Computed values

With r2SCAN+rVV10, we obtain for an unsupported 6-cation-layer ZrO₂ (001) slab cleaved from the monoclinic P21/c phase (with 1 × (O replaced by NH) on each face per 27 Å² cell) (remark: not checked against measurements) a ⟨dM–O⟩ for surface μ_4-O of 2.24 Å and an average Bader charge of 4-fold coordinated surface O of -1.38 e.